transition-state theory on optB88-vdW//r2SCAN+rVV10 run on clean W(110), (cyclopentadienyl)tris(dimethylamido)hafnium adsorbed on a full inhibitor layer of pyrrole (bound by pyrrole → C4H4N* + ½ H2; 4.7 per nm²), less one molecule per cell,, supercell area of 1.48 nm² (remark: not checked against measurements; with estimated vibrations) finished: Arrhenius activation energy of molecular desorption (250 °C) = 1.21 eV, log10 of the rate constant of molecular desorption in s⁻¹ (150 °C) = 4.7, log10 of the rate constant of molecular desorption in s⁻¹ (250 °C) = 7.5, log10 of the rate constant of molecular desorption in s⁻¹ (350 °C) = 9.3
transition-state theory on rev-vdW-DF2//r2SCAN+rVV10 run on non-crystalline Al2O3 with 7.2 surface OH groups per square nanometer, diethyl disulfide adsorbed, supercell area of 1.11 nm² (remark: not checked against measurements; one patch of a glass that a learned potential made; the slab has a lower form) finished: Arrhenius activation energy of molecular desorption (250 °C) = 0.90 eV, log10 of the rate constant of molecular desorption in s⁻¹ (150 °C) = 6.5, log10 of the rate constant of molecular desorption in s⁻¹ (250 °C) = 8.6, log10 of the rate constant of molecular desorption in s⁻¹ (350 °C) = 10.0, log10 of the rate constant of molecular desorption in s⁻¹ (450 °C) = 11.0
transition-state theory on ωB97M-V//r2SCAN+rVV10 run on methylated amorphous SiO2 (a model of SiOCH), with 2.8 Si-CH3 and 1.4 OH per nm², carrying the product of O-H* + Ru(EtCp)2 → O-Ru(EtCp)* + EtCpH, H2 adsorbed, supercell area of 1.45 nm² (remark: not checked against measurements; one patch of a glass that a learned potential made; the precursor's own reaction is doubtful; the slab may have a lower form) finished: Arrhenius activation energy of molecular desorption (250 °C) = 0.40 eV, log10 of the rate constant of molecular desorption in s⁻¹ (150 °C) = 10.6, log10 of the rate constant of molecular desorption in s⁻¹ (250 °C) = 11.5, log10 of the rate constant of molecular desorption in s⁻¹ (350 °C) = 12.1, log10 of the rate constant of molecular desorption in s⁻¹ (450 °C) = 12.5
transition-state theory on rev-vdW-DF2//r2SCAN+rVV10 run on clean Mo(110), MoOCl4 adsorbed on a full inhibitor layer of trimethoxy(propyl)silane (bound by Si(nPr)(OMe)3 → SiC5H13O2* + CH2O* + ½ H2; 2.0 per nm²), less one molecule per cell,, supercell area of 1.54 nm² (remark: not checked against measurements; its electronic state is in doubt; with estimated vibrations) finished: Arrhenius activation energy of molecular desorption (400 °C) = 6.06 eV, log10 of the rate constant of molecular desorption in s⁻¹ (250 °C) = -40.9, log10 of the rate constant of molecular desorption in s⁻¹ (400 °C) = -27.8, log10 of the rate constant of molecular desorption in s⁻¹ (550 °C) = -19.6
transition-state theory on optB88-vdW//r2SCAN+rVV10 run on amorphous Si3N4 film surface with NH2 and NH site densities of 4.3 and 4.3 nm⁻², respectively, 2,2,6,6-tetramethyl-3,5-heptanedione (enol) adsorbed, supercell area of 2.33 nm² (remark: not checked against measurements; one patch of a glass that a learned potential made; the slab has a lower form) finished: Arrhenius activation energy of molecular desorption (250 °C) = 0.90 eV, log10 of the rate constant of molecular desorption in s⁻¹ (150 °C) = 7.2, log10 of the rate constant of molecular desorption in s⁻¹ (250 °C) = 9.2, log10 of the rate constant of molecular desorption in s⁻¹ (350 °C) = 10.6, log10 of the rate constant of molecular desorption in s⁻¹ (450 °C) = 11.6
transition-state theory on ωB97M-V//r2SCAN+rVV10 run on non-crystalline HfO2 with 6.7 surface OH groups per square nanometer, HfCl4 adsorbed on a full inhibitor layer of trimethoxy(propyl)silane (bound by Si(nPr)(OMe)3 + H* → SiC5H13O2* + CH4O; 2.5 per nm²), supercell area of 1.19 nm² (remark: not checked against measurements; it binds more strongly between the inhibitors; one patch of a glass that a learned potential made; rates may be too high at low temperature; with estimated vibrations) finished: Arrhenius activation energy of molecular desorption (250 °C) = 1.29 eV, log10 of the rate constant of molecular desorption in s⁻¹ (150 °C) = 2.9, log10 of the rate constant of molecular desorption in s⁻¹ (250 °C) = 5.8, log10 of the rate constant of molecular desorption in s⁻¹ (350 °C) = 7.8
transition-state theory on optB88-vdW//r2SCAN+rVV10 run on clean Ru(0001), dichlorobis(cyclopentadienyl)hafnium adsorbed, supercell area of 1.01 nm² (remark: not checked against measurements) finished: Arrhenius activation energy of molecular desorption (250 °C) = 1.55 eV, log10 of the rate constant of molecular desorption in s⁻¹ (150 °C) = -0.3, log10 of the rate constant of molecular desorption in s⁻¹ (250 °C) = 3.3, log10 of the rate constant of molecular desorption in s⁻¹ (350 °C) = 5.6, log10 of the rate constant of molecular desorption in s⁻¹ (450 °C) = 7.3
transition-state theory on rev-vdW-DF2//r2SCAN+rVV10 run on non-crystalline TiO2 with 4.1 surface OH groups per square nanometer, H2 adsorbed on a full inhibitor layer of aniline (bound by aniline + OH* → C6H6N* + H2O; 2.7 per nm²), supercell area of 1.46 nm² (remark: r2SCAN+rVV10 missed its lab check on layers' densities and losses; one patch of a glass that a learned potential made) finished: Arrhenius activation energy of molecular desorption (250 °C) = 0.05 eV, log10 of the rate constant of molecular desorption in s⁻¹ (150 °C) = 12.6, log10 of the rate constant of molecular desorption in s⁻¹ (250 °C) = 12.7, log10 of the rate constant of molecular desorption in s⁻¹ (350 °C) = 12.8, log10 of the rate constant of molecular desorption in s⁻¹ (450 °C) = 12.8
transition-state theory on r2SCAN+rVV10 run on TiN(100) (clean surface), MoOCl4 adsorbed, supercell area of 1.16 nm² (remark: not checked against measurements; the adsorbed molecule has a nearly broken bond) finished: Arrhenius activation energy of molecular desorption (250 °C) = 6.02 eV, log10 of the prefactor of molecular desorption in s⁻¹ (250 °C) = 18.5, log10 of the rate constant of molecular desorption in s⁻¹ (150 °C) = -53.1, log10 of the rate constant of molecular desorption in s⁻¹ (250 °C) = -39.4, log10 of the rate constant of molecular desorption in s⁻¹ (350 °C) = -30.1, log10 of the rate constant of molecular desorption in s⁻¹ (450 °C) = -23.4
transition-state theory on r2SCAN+rVV10 run on amorphous WO3 with 4.1 OH/nm² (model of the native oxide on W), bis(ethylcyclopentadienyl)ruthenium adsorbed on a full inhibitor layer of butylphosphonic acid (bound by BuPO3H2 + OH* → PC4H10O3* + H2O; 1.4 per nm²), supercell area of 1.46 nm² (remark: not checked against measurements; its electronic state is in doubt; one patch of a glass that a learned potential made; with estimated vibrations) finished: Arrhenius activation energy of molecular desorption (250 °C) = 0.94 eV, log10 of the prefactor of molecular desorption in s⁻¹ (250 °C) = 18.2, log10 of the rate constant of molecular desorption in s⁻¹ (150 °C) = 7.0, log10 of the rate constant of molecular desorption in s⁻¹ (250 °C) = 9.2, log10 of the rate constant of molecular desorption in s⁻¹ (350 °C) = 10.6
transition-state theory on r2SCAN+rVV10 run on non-crystalline Ta2O5 with 4.7 surface OH groups per square nanometer, H2O adsorbed on a full inhibitor layer of aniline (bound by aniline + OH* → C6H6N* + H2O; 3.9 per nm²), supercell area of 1.27 nm² (remark: this method missed its lab check on layers' densities and losses; one patch of a glass that a learned potential made; the slab has a lower form) finished: Arrhenius activation energy of molecular desorption (250 °C) = 0.81 eV, log10 of the prefactor of molecular desorption in s⁻¹ (250 °C) = 16.1, log10 of the rate constant of molecular desorption in s⁻¹ (150 °C) = 6.5, log10 of the rate constant of molecular desorption in s⁻¹ (250 °C) = 8.3, log10 of the rate constant of molecular desorption in s⁻¹ (350 °C) = 9.6, log10 of the rate constant of molecular desorption in s⁻¹ (450 °C) = 10.4
transition-state theory on rev-vdW-DF2//r2SCAN+rVV10 run on clean Cu(111), HfCl4 adsorbed on a full inhibitor layer of 2,2,6,6-tetramethyl-3,5-heptanedione (enol) (bound by Hthd → C11H19O2* + ½ H2; 1.3 per nm²), supercell area of 1.48 nm² (remark: not checked against measurements; the inhibitors move aside, over an unknown barrier; with estimated vibrations) finished: Arrhenius activation energy of molecular desorption (250 °C) = 0.37 eV, log10 of the rate constant of molecular desorption in s⁻¹ (150 °C) = 12.0, log10 of the rate constant of molecular desorption in s⁻¹ (250 °C) = 12.9
transition-state theory on rev-vdW-DF2//r2SCAN+rVV10 run on Cu2O(100) with 5.6 bridging OH per nm² (a model of copper's native oxide), (benzene)(1,3-cyclohexadiene)ruthenium adsorbed, 1.43 nm² cell (remark: not checked against measurements) finished: Arrhenius activation energy of molecular desorption (250 °C) = 0.63 eV, log10 of the rate constant of molecular desorption in s⁻¹ (150 °C) = 9.9, log10 of the rate constant of molecular desorption in s⁻¹ (250 °C) = 11.4, log10 of the rate constant of molecular desorption in s⁻¹ (350 °C) = 12.4, log10 of the rate constant of molecular desorption in s⁻¹ (450 °C) = 13.1
transition-state theory on optB88-vdW//r2SCAN+rVV10 run on clean C54-TiSi2(001) surface, tetrakis(dimethylamido)hafnium adsorbed on a full inhibitor layer of trimethoxy(propyl)silane (bound by Si(nPr)(OMe)3 → SiC5H13O2* + CH3O*; 1.3 per nm²), supercell area of 1.57 nm² (remark: not checked against measurements; the slab has a lower form; with estimated vibrations) finished: Arrhenius activation energy of molecular desorption (250 °C) = 0.91 eV, log10 of the rate constant of molecular desorption in s⁻¹ (150 °C) = 8.3, log10 of the rate constant of molecular desorption in s⁻¹ (250 °C) = 10.3, log10 of the rate constant of molecular desorption in s⁻¹ (350 °C) = 11.7
transition-state theory on optB88-vdW//r2SCAN+rVV10 run on OH-terminated 4H-SiC(0001) (one OH per surface Si atom), RuO4 adsorbed, supercell area of 0.98 nm² (remark: not checked against measurements; an electron probably moves on adsorption; on the hexagonally stacked one of this polytype's two terraces) finished: Arrhenius activation energy of molecular desorption (250 °C) = 0.29 eV, log10 of the rate constant of molecular desorption in s⁻¹ (150 °C) = 11.7, log10 of the rate constant of molecular desorption in s⁻¹ (250 °C) = 12.4, log10 of the rate constant of molecular desorption in s⁻¹ (350 °C) = 12.8, log10 of the rate constant of molecular desorption in s⁻¹ (450 °C) = 13.1